monoclinic Ho5O12Re2 (space group C2/m) | r2SCAN | formation energy -3.23 eV per atom
orthorhombic FeGeNb (space group Ima2), ISPIN = 1 | r2SCAN | formation energy -0.17 eV per atom
Cu2OF2 (space group Fddd) | r2SCAN+U | formation energy -1.39 eV per atom
orthorhombic ClORb3 (space group Pnma) | r2SCAN | formation energy -1.54 eV per atom
NiMnSc2O6 (space group R3) | r2SCAN+U | formation energy -2.73 eV per atom
Ti4Cu2O (space group Fd-3m) | r2SCAN | formation energy -0.97 eV per atom
tetragonal CoMgZn (space group P4_122) | r2SCAN | formation energy -0.08 eV per atom
tetragonal CuInTi2 (space group I4/mmm) | r2SCAN | formation energy -0.19 eV per atom